[hybrid DFT (HSE06)] ordered In0.5Al0.25Ga0.25S0.5Te0.5 in Pm (remark: doubtful: it includes the strain energy of another functional's geometry): energy of mixing from InGaSTe and InAlSTe in the Pm structure = 26.95 meV/atom